DFT results

According to r²SCAN, orthorhombic potassium tetrafluoroborate has a mean atoms-in-molecules (AIM) basin volume for K of 18.7 Å³, a mean atoms-in-molecules (AIM) basin volume for B of 1.0 Å³ and a mean atoms-in-molecules (AIM) basin volume for F of 15.1 Å³. At the r²SCAN level, titanium pyrophosphate [P2<sub>1</sub>] shows a mean atoms-in-molecules (AIM) basin volume for Ti of 6.8 Å³, a mean atoms-in-molecules (AIM) basin volume for P of 2.8 Å³ and a mean atoms-in-molecules (AIM) basin volume for O of 16.0 Å³. At the r²SCAN+rVV10 level, CdInSnBr5 [C2/c] shows a mean atoms-in-molecules (AIM) basin volume for Cd of 21.4 Å³, a mean atoms-in-molecules (AIM) basin volume for In of 33.5 Å³, a mean atoms-in-molecules (AIM) basin volume for Sn of 23.8 Å³ and a mean atoms-in-molecules (AIM) basin volume for Br of 40.1 Å³. According to r²SCAN, Ca<sub>5</sub>RhAg<sub>4</sub> [P4/mmm] has a mean atoms-in-molecules (AIM) basin volume for Ca of 14.6 Å³, a mean atoms-in-molecules (AIM) basin volume for Rh of 31.1 Å³ and a mean atoms-in-molecules (AIM) basin volume for Ag of 33.5 Å³. At the r²SCAN level, YAgZnIn [F-43m] shows a mean atoms-in-molecules (AIM) basin volume for Y of 15.8 Å³, a mean atoms-in-molecules (AIM) basin volume for Ag of 22.9 Å³, a mean atoms-in-molecules (AIM) basin volume for Zn of 19.8 Å³ and a mean atoms-in-molecules (AIM) basin volume for In of 23.0 Å³. At the r²SCAN level, Mg6ZnIn2 [P-62m] shows a mean atoms-in-molecules (AIM) basin volume for Mg of 8.4 Å³, a mean atoms-in-molecules (AIM) basin volume for Zn of 45.5 Å³ and a mean atoms-in-molecules (AIM) basin volume for In of 48.6 Å³. According to r²SCAN, Ca<sub>5</sub>AgAu<sub>4</sub> [P4/mmm] has a mean atoms-in-molecules (AIM) basin volume for Ca of 14.0 Å³, a mean atoms-in-molecules (AIM) basin volume for Ag of 33.4 Å³ and a mean atoms-in-molecules (AIM) basin volume for Au of 33.6 Å³. According to r²SCAN, Pd7Bi [Fm-3m] has a mean atoms-in-molecules (AIM) basin volume for Pd of 15.8 Å³ and a mean atoms-in-molecules (AIM) basin volume for Bi of 17.4 Å³. At the r²SCAN+U+rVV10 level, CsPb2TiCl8 [P-1] shows a mean atoms-in-molecules (AIM) basin volume for Cs of 36.9 Å³, a mean atoms-in-molecules (AIM) basin volume for Pb of 24.7 Å³, a mean atoms-in-molecules (AIM) basin volume for Ti of 9.4 Å³ and a mean atoms-in-molecules (AIM) basin volume for Cl of 31.3 Å³. According to r²SCAN+rVV10, C22H40N10O8 [P-1] has a mean atoms-in-molecules (AIM) basin volume for C of 8.9 Å³, a mean atoms-in-molecules (AIM) basin volume for H of 4.2 Å³, a mean atoms-in-molecules (AIM) basin volume for O of 18.3 Å³ and a mean atoms-in-molecules (AIM) basin volume for N of 15.7 Å³. At the r²SCAN level, Rh<sub>3</sub>B<sub>2</sub> [R-3c] shows a mean atoms-in-molecules (AIM) basin volume for Rh of 14.8 Å³ and a mean atoms-in-molecules (AIM) basin volume for B of 6.3 Å³. At the r²SCAN level, Ta<sub>3</sub>Mo<sub>7</sub> [C2/m] shows a mean atoms-in-molecules (AIM) basin volume for Ta of 15.1 Å³ and a mean atoms-in-molecules (AIM) basin volume for Mo of 16.7 Å³. At the r²SCAN level, SrPt<sub>2</sub>Zn<sub>3</sub> [P6/mmm] shows a mean atoms-in-molecules (AIM) basin volume for Sr of 17.6 Å³, a mean atoms-in-molecules (AIM) basin volume for Pt of 23.7 Å³ and a mean atoms-in-molecules (AIM) basin volume for Zn of 15.1 Å³. According to r²SCAN, ScMo [P4/nmm] has a mean atoms-in-molecules (AIM) basin volume for Sc of 14.5 Å³ and a mean atoms-in-molecules (AIM) basin volume for Mo of 24.6 Å³. At the r²SCAN level, Pd<sub>8</sub>GaSn<sub>2</sub> [Immm] shows a mean atoms-in-molecules (AIM) basin volume for Pd of 16.9 Å³, a mean atoms-in-molecules (AIM) basin volume for Ga of 11.7 Å³ and a mean atoms-in-molecules (AIM) basin volume for Sn of 15.7 Å³. According to r²SCAN+rVV10, AmS2I2 [P-1] has a mean atoms-in-molecules (AIM) basin volume for Am of 19.9 Å³, a mean atoms-in-molecules (AIM) basin volume for S of 27.3 Å³ and a mean atoms-in-molecules (AIM) basin volume for I of 46.0 Å³. At the r²SCAN level, TiRuPtGa [I-4m2] shows a mean atoms-in-molecules (AIM) basin volume for Ti of 8.9 Å³, a mean atoms-in-molecules (AIM) basin volume for Ru of 17.2 Å³, a mean atoms-in-molecules (AIM) basin volume for Pt of 19.8 Å³ and a mean atoms-in-molecules (AIM) basin volume for Ga of 11.7 Å³. At the r²SCAN level, NbPt<sub>4</sub>Be<sub>3</sub> [P4/mmm] shows a mean atoms-in-molecules (AIM) basin volume for Nb of 13.4 Å³, a mean atoms-in-molecules (AIM) basin volume for Pt of 20.2 Å³ and a mean atoms-in-molecules (AIM) basin volume for Be of 1.9 Å³. According to r²SCAN+rVV10, NpHBr<sub>2</sub> [P6<sub>3</sub>/mmc] has a mean atoms-in-molecules (AIM) basin volume for Np of 19.9 Å³, a mean atoms-in-molecules (AIM) basin volume for H of 7.3 Å³ and a mean atoms-in-molecules (AIM) basin volume for Br of 33.8 Å³. At the r²SCAN level, PmCuOS [P4/nmm] shows a mean atoms-in-molecules (AIM) basin volume for Pm of 16.5 Å³, a mean atoms-in-molecules (AIM) basin volume for Cu of 12.6 Å³, a mean atoms-in-molecules (AIM) basin volume for O of 12.4 Å³ and a mean atoms-in-molecules (AIM) basin volume for S of 22.6 Å³. At the r²SCAN level, YScS<sub>2</sub> [R-3m] shows a mean atoms-in-molecules (AIM) basin volume for Y of 15.0 Å³, a mean atoms-in-molecules (AIM) basin volume for Sc of 11.0 Å³ and a mean atoms-in-molecules (AIM) basin volume for S of 25.7 Å³. According to r²SCAN, LaAg<sub>2</sub>Au<sub>2</sub> [I4/mmm] has a mean atoms-in-molecules (AIM) basin volume for La of 22.2 Å³, a mean atoms-in-molecules (AIM) basin volume for Ag of 19.5 Å³ and a mean atoms-in-molecules (AIM) basin volume for Au of 24.8 Å³. At the r²SCAN level, Sc<sub>2</sub>Ru<sub>3</sub>Ir [P6<sub>3</sub>/mmc] shows a mean atoms-in-molecules (AIM) basin volume for Sc of 10.6 Å³, a mean atoms-in-molecules (AIM) basin volume for Ru of 18.1 Å³ and a mean atoms-in-molecules (AIM) basin volume for Ir of 21.7 Å³. According to r²SCAN, Cs<sub>2</sub>EuV<sub>4</sub>O<sub>12</sub> [P4/mmm] has a mean atoms-in-molecules (AIM) basin volume for Cs of 32.8 Å³, a mean atoms-in-molecules (AIM) basin volume for Eu of 16.9 Å³, a mean atoms-in-molecules (AIM) basin volume for V of 7.9 Å³ and a mean atoms-in-molecules (AIM) basin volume for O of 17.2 Å³.